[DD-PBE0 on HSE06 geometries] monoclinic HfO2 in P21/c, Sn on Hf's site next to Sr on Hf's site, charge -1, spin 1/2, about C1 symmetry, nucleus: Hf with 7 O at 2.03 to 2.29 Å, 2.14 Å from the atom with the most spin (remark: this charge is never the stable one; the isotropic part lacks core polarization): ¹⁷⁷Hf isotropic hyperfine parameter a_iso = -5.69 MHz, dipolar ¹⁷⁷Hf hyperfine coupling constant T (A∥ = a_iso + 2T) = 1.39 MHz
[transition-state theory with Eckart tunneling on PBE0-D3(BJ)//ωB97X-D3(BJ)] the gas-phase oxygen transfer WCp2 + N2O → WOCp2 + N2 (remark: the same calculation in ωB97M-V missed its lab check on rates; spin-contaminated; needs a change of spin, so may be far slower; strong spin-orbit coupling is left out; a far lower saddle may exist): log10 of the high-pressure-limit rate constant (cm³ molecule⁻¹ s⁻¹) for the singlet pathway at 100 °C = -20.6, log10 of the high-pressure-limit rate constant (cm³ molecule⁻¹ s⁻¹) for the singlet pathway at 200 °C = -19.1, log10 of the high-pressure-limit rate constant (cm³ molecule⁻¹ s⁻¹) for the singlet pathway at 300 °C = -18.1, log10 of the high-pressure-limit rate constant (cm³ molecule⁻¹ s⁻¹) for the singlet pathway at 400 °C = -17.4
[optB88-vdW//rev-vdW-DF2] reaction Ru(CH2CHCH2)2(cod)* → Ru(CH2CHCH2)2* + cod* on Ru(0001) precovered with 7.5 NH per nm², 1.59 nm² cell, cod: 1,5-cyclooctadiene (remark: the same calculation in rev-vdW-DF2 missed its lab check on clean surfaces' barriers; the layer has a lower arrangement that the search missed; it binds differently on the clean surface; the clean surface's value is doubtful): TS energy shift, covered minus clean surface, gas-referenced = 1.09 eV
[r2SCAN meta-GGA] GaSb in F-43m, No. 216, in shear on (110) along [1-10], other stresses relaxed: min. Ga-Sb distance at max. stress (neighbors defined at zero strain) = 2.67 Å, max. Ga-Sb interatomic distance at max. stress (zero-strain neighbor list) = 2.69 Å
[r²SCAN+rVV10] amorphous phase of HfAl2O5, reaction Hf-O + NH3 → Hf-NH2 + H-O of one molecule with one Hf-O bond, at one 1.96 Å bond picked for a low product, with the attacked Hf bonded to 6 O, and the leaving O to 2 Hf at an angle of 139° to the bond (remark: this method missed its lab check on reaction energies; a learned potential made the glass; other bonds change too; the search is unsure in glasses with a metal): reaction free energy (25 °C, 1 bar of each gas) = 0.07 eV, reaction free energy (400 °C, 1 bar of each gas) = 0.74 eV, reaction free energy (900 °C, 1 bar of each gas) = 1.60 eV
[PBE0-D3(BJ)//ωB97X-D3(BJ)] the gas-phase protolysis Ru(dmpd)2 + HI → Ru(dmpd)I + Hdmpd, Hdmpd: 2,4-dimethyl-1,3-pentadiene, dmpd: 2,4-dimethylpentadienyl (remark: the same calculation in ωB97M-V missed its lab check on activation energies): H(TS) − ΣH(isolated starting reactants) at 298 K for step 2 of 2 on the singlet path = 1.0 kJ mol⁻¹
[optB88-vdW//rev-vdW-DF2] Al(CH2CHCH2)(C2H5)2 adsorbate on Ni2Al3(10-11), Al-terminated (remark: the same calculation in rev-vdW-DF2 missed its lab check): adsorption energy E_ads (negative = bound) = -2.40 eV, formation energy (reference species: Al(s), CH4(g), H2(g)) = 3.54 eV
[HSE06 hybrid DFT] c-BN, defect pair of a N-site vacancy and Mg replacing B, charge +1, spin 1/2, about C3v symmetry, nucleus: N with 4 B at 1.48 to 1.61 Å, 1.48 Å from the atom with the most spin, mean of 3 alike: nitrogen-14 hyperfine interaction tensor eigenvalue closest to zero = -1.02 MHz, intermediate-magnitude principal value of the ¹⁴N hyperfine tensor = -1.21 MHz, A(¹⁴N) principal value (largest in magnitude) = 3.04 MHz, core polarisation term of the ¹⁴N isotropic HFCC = -0.95 MHz
[DFT-LDA] perovskite BaZrO3 with 1 Al and 1 Nb both substituting for Zr per 8 formula units, lowest arrangement found, stress-free, space group P4/m, pseudocubic axes a ≤ b ≤ c (remark: the same calculation in r2SCAN+rVV10 missed its lab check; its symmetry isn't settled): soft-mode frequency along the a axis = 95 cm⁻¹, soft phonon frequency for polarization along b = 95 cm⁻¹, wavenumber of the soft transverse optical phonon polarised along c = 100 cm⁻¹, fraction of the a-axis ionic permittivity due to the soft mode = 0.20, soft-mode fraction of the ionic dielectric constant along b = 0.20, c-axis soft-mode contribution normalized to the c-axis ionic dielectric constant = 0.58
[RPBE-D3//r²SCAN+rVV10] atomic N adsorbed on hydroxylated tetragonal SrTiO3(001), SrO-ended, with 3.3 OH that bridge two Sr and 3.3 lattice OH per nm², coverage 0.83 per nm² (remark: not checked against measurements; the real surface's reconstruction is left out; the surface is metastable, as it has a lower form; a bond of the surface opens): adsorption energy (negative if bound) = -1.97 eV, adsorption energy relative to ½ N2 = 3.09 eV
[HSE06 on r²SCAN geometries] amorphous 3:2:1 indium-gallium-zinc oxide, In atom (bonded to 5 O and 1 H; to 6 O without the defect; 1.95 Å from the defect) at an O vacancy holding one H (charge -1; as H on metal; the missing O was bonded to 2 In and 1 Ga; nearest metals In at 1.9 Å, In at 2.1 Å, Ga at 2.4 Å, Ga at 3.3 Å and Ga at 3.4 Å) (remark: such values missed their lab check, which had only other elements; a learned potential made the glass; it may ionize in a larger cell; metals trap two of the electrons, and in HSE06 such forms are almost never as stable as charge +1): ¹¹⁵In nuclear quadrupole coupling constant (C_Q) = 93 MHz
[r²SCAN+rVV10//rev-vdW-DF2] dissociation step *CH3CCHCCH2 → *CH2CCHC + *CH3 on the (110) facet of CoSi2 terminated by both Co and Si (remark: not checked against measurements): reaction energy relative to isolated adsorbed species, without coadsorbate interactions = 0.88 eV
[PBE0-D3(BJ)/SMD//B3LYP-D4] HF-assisted oxidation by H2O2 in water of the Ge-Si bond in a GeH2(OH)-SiH3 cluster representing SiGe, 3 further explicit waters, etchant at 1 mol/L, its parts already together, multistep oxidation (remark: this method missed its lab check; no saddle was found, so a constrained structure stands in for it): ΔG of TS1 for Si-F bond formation at 25 °C with respect to the separate reactants = 71.1 kJ mol⁻¹
[harmonic transition-state theory on RPBE//rev-vdW-DF2] O2* → 2 O* on Ir(211) with 1.6 nm⁻² of preadsorbed MeCp, 1.82 nm² cell (remark: any barrier to entering the layer is left out; no saddle was found on the path): log10 of the probability of reaction per impinging gas molecule at 300 °C, provided the layer does not block it = 0.0
[r²SCAN+rVV10//rev-vdW-DF2] the reaction SiH3N(CH3)2* → SiH2N(CH3)2* + H* on Si-terminated Mo3Si(110) precovered with 14.8 F per nm², 1.35 nm² cell (remark: the same calculation in rev-vdW-DF2 missed its lab check on clean surfaces' barriers; the surface itself rearranges; counts from the reactant's rearranged layer; the top may be too high, as its layer is in a higher form than the reactant's; may include a further rebuilding of the surface; any barrier to entering the layer is left out; the saddle is mainly another motion than the bond's breaking): apparent activation energy relative to the gas-phase reactant = 0.12 eV
[HSE06 ΔSCF] Si0.5Ge0.5 grown pseudomorphically on Si(001), Si atom (bonded to 3 Si at 2.34 to 2.48 Å; 2.0 Å from the defect's centre; 7.7 Å into the Si0.5Ge0.5 from the other interface) at a Ge vacancy (charge 0; 7.8 Å into the Si0.5Ge0.5 from the interface) in a stack (remark: atoms' shifts narrowly missed their lab check; one small model of the interface; the frozen core made Si's shifts 12% too large in test molecules): Si 2p chemical shift relative to the same atom in the absence of the defect = 0.05 eV
[r2SCAN meta-GGA] InGaZnO4 (amorphous), Ga atom (bonded to 4 O; 3.99 Å from the defect) at interstitial H (charge -1; as H on metal; nearest metals In at 1.8 Å, In at 2.2 Å, Zn at 2.4 Å, Ga at 3.1 Å and Ga at 3.3 Å) (remark: not checked against measurements; a learned potential made the glass; usually not the lowest form at this charge; includes a lasting rearrangement of the glass; without the cell's charged background, about 0.2 eV higher per unit of positive charge; with the core hole its sign may differ): Ga 1s XPS binding energy shift (initial-state approximation) referenced to the mean of all Ga sites in the defect-free film = -0.11 eV, initial-state Ga 1s core-level binding energy shift relative to the same atom in the defect-free structure = 0.00 eV
[DD-RSH-CAM] Zn4SeS3 in P-43m, Ir on Zn's site, an ordered alloy: shortest Ir–S bond length, q = -1 = 2.31 Å, off-centre displacement of the Ir atom at charge -1 = 0.42 Å, shortest Ir–S bond length, q = -2 = 2.32 Å, off-centre displacement of the Ir atom at charge -2 = 0.74 Å
[rev-vdW-DF2] Ni(CH2CHCH2)2 on Al/Ni-terminated NiAl(110) with 22.4 preadsorbed Ni atoms per nm², 0.94 nm² cell (remark: the surface itself rearranges; the layer rearranges into a higher form than its reference, and a lower one may exist; an adsorbed state may be short-lived): q_Bader(ads) = -0.39 e, ΔΦ (after minus before adsorption) = -1.19 eV, wavenumber of the stiffest harmonic adsorbate mode = 3042 cm⁻¹
[r2SCAN meta-GGA] 4H-SiC in P6_3mc, No. 186, defect pair of a C self-interstitial and Ti replacing Si, in its lowest form at each charge (remark: not checked against measurements): lowest principal value of the force dipole tensor at defect charge q = 0 (positive when it dilates the crystal) = 8.4 eV, intermediate eigenvalue of the elastic dipole tensor in charge state 0 (positive for lattice expansion) = 20.1 eV, maximum eigenvalue of the elastic dipole tensor P_ij for q = 0 (positive = expansive) = 37.4 eV
[HSE06//r²SCAN+rVV10] a single Pd adatom on bare α-Al2O3(0001) (remark: the same calculation in r2SCAN+rVV10 missed its lab check on barriers): lowest hopping diffusion barrier = 0.347 eV
[r²SCAN with HSE06 band edges + a polaron self-interaction correction] InAl3As4 in P-43m, No. 215, Hf replacing In, an ordered alloy (remark: this method missed its lab check on levels): no-phonon line energy for hole trapping by the defect in charge state 0 = 1.64 eV, Franck–Condon relaxation energy on hole trapping by the 0 charge state = 0.09 eV, PL band width W(300 K) for hole capture by the 0 state = 0.16 eV
[HSE06 hybrid DFT] near-interface O vacancy in Si4O5N2/Si(001), 4.7 Å into the amorphous Si4O5N2 from interface 1 (remark: one site in one model; the defect moves or rebonds away from this site; its rebonding leaves an atom further out short of a bond; this method missed its lab check): +1/0 trap level above the silicon valence band edge = 0.42 eV
[r²SCAN molecular dynamics] clean Mo(110), one impact of a neutral 25 eV Xe atom, incident along the normal, aimed at a point 0.1 Å from the highest Mo atom, on a line that passes 0.10 Å from Mo at the top and 1.47 Å from Mo 2.1 Å below the top, slab at 0 K, depths below the host's highest atom, negative above it (remark: one trajectory, not a mean): instantaneous depth of the bombarding particle 1.3 fs into the trajectory = -4.57 Å, instantaneous depth of the bombarding particle 11.6 fs into the trajectory = -3.95 Å, instantaneous depth of the bombarding particle 22.3 fs into the trajectory = -3.30 Å, instantaneous depth of the bombarding particle 33 fs into the trajectory = -2.65 Å, instantaneous depth of the bombarding particle 44.2 fs into the trajectory = -2.01 Å, instantaneous depth of the bombarding particle 52.2 fs into the trajectory = -1.66 Å
[r2SCAN meta-GGA] Si in P6_3/mmc, No. 194, hexagonal-diamond structure, in shear on (0001) along [1-100], other stresses relaxed: change in volume when sheared to 21% strain = -1.4 %, change in volume when sheared to 24.5% strain = -2.0 %, change in volume when sheared to 28% strain = -2.8 %, change in volume when sheared to 31.5% strain = -3.6 %, change in volume when sheared to 35% strain = -4.7 %
[HSE06 on r²SCAN geometries] amorphous 1:4:1 indium-gallium-zinc oxide, In atom (bonded to 5 O; 3.21 Å from the defect) at an O vacancy holding two H (charge +2; as one H on metal and a hydroxyl; the missing O was bonded to 3 Ga; nearest metals Ga at 1.5 Å, Zn at 2.9 Å, Ga at 3.0 Å, Ga at 3.0 Å and Ga at 3.0 Å) (remark: such values missed their lab check, which had only other elements; a learned potential made the glass; includes a lasting rearrangement of the glass; the sign means little, as η is near 1): ¹¹⁵In nuclear quadrupole coupling constant (C_Q) = 256 MHz
[r2SCAN meta-GGA] In2O3 (amorphous), O atom (bonded to 4 In; 2.43 Å from the defect) at an O vacancy holding two H (charge 0; as two H on metals; the missing O was bonded to 4 In; nearest metals In at 2.0 Å, In at 2.2 Å, In at 2.3 Å, In at 2.4 Å and In at 3.3 Å) (remark: not checked against measurements; a learned potential made the glass; with the core hole its sign may differ): O 1s XPS binding energy shift (initial-state approximation) referenced to the mean of all O sites in the defect-free film = 0.65 eV, initial-state O 1s core-level binding energy shift relative to the same atom in the defect-free structure = 0.06 eV
[ωB97M-V/SMD//B3LYP-D4] wet-etch step in which aqueous H2O2 breaks the Y-O bond of the Y2O3 cluster model Y(OH)2(H2O)-OY(OH)2(H2O) while keeping its own O-O bond, 3 further explicit waters, etchant at 1 mol/L, a path on which the metal first binds the new group (remark: this method missed its lab check; includes the metal's uptake of water; the metal may hold too few waters; forms with a further bridge, which can be much lower, were left out): G_rel of the reactant complex (RC) at 25 °C, with the infinitely separated reactants set to zero = -73.6 kJ mol⁻¹, ΔG of TS1 for Y-O bond formation at 25 °C with respect to the separate reactants = -48.4 kJ mol⁻¹, relative free energy of the pre-cleavage intermediate carrying a new non-aqua ligand on the metal (25 °C, sum of isolated reactants set to zero) = -100.0 kJ mol⁻¹, free energy of the second transition state (Y–O bond breaking) relative to the isolated reactants at 25 °C = -52.2 kJ mol⁻¹, ΔG of the product complex vs. separated reactants (25 °C) = -68.7 kJ mol⁻¹
[r²SCAN on r²SCAN+rVV10 geometries] bare (010)-oriented β-Ga2O3 surface, Si atom (bonded to 2 N and 2 C) of intact adsorbed SiMe2(NMe2)2, coverage 0.73 per nm² (remark: the surface is metastable, as it has a lower form; at best metastable, as a reacted form is lower): ground-state Bader charge of Si = 2.87 e, net Bader charge of the core-ionized silicon atom, core-hole charge included = 2.19 e, increase in the adsorbate's Bader electron population with the core hole (an overestimate of the charge transfer) = 0.18
[r2SCAN meta-GGA] amorphous 5:1:6 indium-gallium-zinc oxide, O atom (bonded to 2 In and 2 Zn; 4.00 Å from the defect) at interstitial H (charge -1; as a hydroxyl; nearest metals Zn at 2.4 Å, Zn at 2.4 Å, In at 2.6 Å, In at 2.7 Å and Ga at 3.1 Å) (remark: such values missed their lab check; a learned potential made the glass; it may ionize in a larger cell; metals trap two of the electrons, and in HSE06 such forms are almost never as stable as charge +1): C_Q(¹⁷O) = -2.82 MHz, EFG tensor asymmetry = 0.42
[RPBE//rev-vdW-DF2] an adlayer of CHC on Al/Cu-terminated θ-CuAl2(101), 1.41 nm² cell (remark: not checked against measurements; the surface itself rearranges): average formation energy per adsorbate at a coverage of 5.7 nm⁻², relative to gas-phase CH4 and H2 = 3.97 eV, average formation energy per adsorbate at a coverage of 8.5 nm⁻², relative to gas-phase CH4 and H2 = 4.19 eV, average formation energy per adsorbate at a coverage of 12.8 nm⁻², relative to gas-phase CH4 and H2 = 4.46 eV
[RPBE on rescaled PBEsol geometries] Rh in Fm-3m, No. 225, surface step with line direction [1-12] on the (110) plane, unreconstructed, one layer high, from the vicinal (11 9 -1) surface with terraces 10.9 Å wide (remark: rough, as it depends on the slab's thickness; such dipoles came out smaller than the few measured ones): step dipole moment per repeat unit (positive when it reduces the work function) = -0.020 D